{"compound": "Au2AgSc2", "space_group": "P4/mbm, no. 127", "method": "r²SCAN", "CIE 1976 lightness": 76, "colour parameter a*": 2, "CIELAB yellow-blue coordinate b*": 2, "C*ab": 3}
{"compound": "CaMg12Zn5", "space_group": "Immm", "method": "r²SCAN", "average volume per atom [Å3/atom]": 21.3}
{"compound": "trivanadium heptoxide (V3O7)", "space_group": "C2/c, no. 15", "method": "r2SCAN+U", "⟨V_Bader⟩(V) [Å^3]": 7.0, "⟨V_Bader⟩(O) [Å^3]": 14.4}
{"compound": "NH5SnPO4F", "space_group": "Pnma, no. 62", "method": "r2SCAN+rVV10", "minimum hydrogen–oxygen bond distance d_min [Å]": 1.01, "minimum nitrogen–hydrogen bond distance d_min [Å]": 1.02, "minimum phosphorus–oxygen bond distance d_min [Å]": 1.52, "minimum hydrogen–fluorine bond distance d_min [Å]": 1.74, "minimum tin–fluorine bond distance d_min [Å]": 2.06}
{"compound": "La4Cu3Bi8", "space_group": "P-4m2", "method": "r2SCAN+rVV10", "density of states at the Fermi energy [per eV per atom]": 0.37}
{"compound": "Ag5PdMg4", "space_group": "C2/m, no. 12", "method": "r²SCAN", "wavelength at the reflectance minimum [nm]": 500, "reflectance at the dip minimum [%]": 59}
{"compound": "SnV2P3O12", "space_group": "C2, no. 5", "method": "r2SCAN+U", "depth of the other spin channel's band edge below the valence band maximum [eV]": 1.30, "E_CBM(opposite spin) − E_CBM [eV]": 0.90}
{"compound": "AlNaCs2H6", "space_group": "R-3m, no. 166", "method": "HSE06", "calculated bandgap [eV]": 3.56}
{"compound": "SnAu2U", "space_group": "I4/mmm, no. 139", "method": "r²SCAN", "per-atom electron population of the occupied U(6d) states": 2.8, "barycentre of the filled part of the U 6d band referenced to the Fermi energy [eV]": -3.55, "per-atom electron population of the occupied U(5f) states": 3.1, "barycentre of the filled part of the U 5f band referenced to the Fermi energy [eV]": -0.81, "per-atom electron population of the occupied Au(5d) states": 9.5, "barycentre of the filled part of the Au 5d band referenced to the Fermi energy [eV]": -5.04}
{"compound": "Ga3In2Ca3", "space_group": "Cmcm, no. 63", "method": "r²SCAN", "imaginary dielectric function ε2 (interband only) at 0.5 eV": 26, "imaginary dielectric function ε2 (interband only) at 0.75 eV": 26, "imaginary dielectric function ε2 (interband only) at 1 eV": 29, "imaginary dielectric function ε2 (interband only) at 1.25 eV": 28, "imaginary dielectric function ε2 (interband only) at 1.5 eV": 31, "imaginary dielectric function ε2 (interband only) at 2 eV": 26}
{"compound": "Ag2FeLa5", "space_group": "Pbam, no. 55", "method": "r²SCAN", "per-atom electron population of the occupied La(5d) states": 2.3, "barycentre of the filled part of the La 5d band referenced to the Fermi energy [eV]": -1.31, "per-atom electron population of the occupied La(4f) states": 0.1, "barycentre of the filled part of the La 4f band referenced to the Fermi energy [eV]": -1.16, "per-atom electron population of the occupied Fe(3d) states": 6.9, "barycentre of the filled part of the Fe 3d band referenced to the Fermi energy [eV]": -1.54}
{"compound": "SrGa2Al2", "space_group": "I4/mmm", "method": "r²SCAN", "imaginary dielectric function ε2 (interband only) at 0.5 eV": 25, "imaginary dielectric function ε2 (interband only) at 0.75 eV": 19, "imaginary dielectric function ε2 (interband only) at 1 eV": 20, "imaginary dielectric function ε2 (interband only) at 1.25 eV": 22, "imaginary dielectric function ε2 (interband only) at 1.5 eV": 19, "imaginary dielectric function ε2 (interband only) at 2 eV": 29}